DFT results

Q: What does HSE06 give for SrCa2PbSe4 [P2/m]?
A: The theoretical energy gap is 2.9 eV.

Task: estimate the r²SCAN+D3(BJ) result for Cl4Ge [I-42m, tetragonal].
Answer: theoretical energy gap 4.6 eV

Q: What does PBEsol give for wurtzite MgTe [P63mc, hexagonal] (under 4 GPa)?
A: The theoretical energy gap is 2.8 eV.
In experiments on MgTe (β, wurtzite, P63mc) at ambient pressure, the band gap is 3.49 eV (direct).

Q: What does DD-r²SCANH give for S3Sn2Te [P-3m1, trigonal] (+1% (0001) biaxial strain)?
A: The theoretical energy gap is 1.3 eV.

Task: estimate the r2SCAN result for CdHg3MgS5 [R3m, rhombohedral] (-4.5% (10-10) biaxial strain).
Answer: theoretical energy gap 0.4 eV

Task: estimate the HISS result for AuNb2Ta2 [C2/m, monoclinic].
Answer: theoretical energy gap 0.0 eV

Task: estimate the PBEsol result for AlSb6Y5 [R3, rhombohedral].
Answer: theoretical energy gap 0.0 eV

Task: estimate the PBEsol result for BaSrAsI [R3m] (+1.6% biaxial strain in the (11-20) plane).
Answer: theoretical energy gap 1.2 eV

Task: estimate the TASK result for Ba2O5Tl2 [Ima2, orthorhombic].
Answer: theoretical energy gap 0.0 eV

Task: estimate the r2SCAN result for CMoNTa [Pmn21, orthorhombic].
Answer: theoretical energy gap 0.0 eV

Q: What does PBEsol give for B2CoLaNi [I-4m2, tetragonal]?
A: The theoretical energy gap is 0.0 eV.

Q: What does PBEsol give for SrIn2Ag3 [P6/mmm]?
A: The theoretical energy gap is 0.0 eV.

Task: estimate the HSE06 result for Ca2Pd4SiGeP2 [Amm2].
Answer: theoretical energy gap 0.0 eV

Task: estimate the MS0 result for Al3Ti4 [I4/mmm, tetragonal].
Answer: theoretical energy gap 0.0 eV

Task: estimate the r²SCAN0 result for cubic F6MgZr.
Answer: theoretical energy gap 10.5 eV

Q: What does BLYP give for AsO4Tl3 [P63, hexagonal]?
A: The theoretical energy gap is 2.6 eV.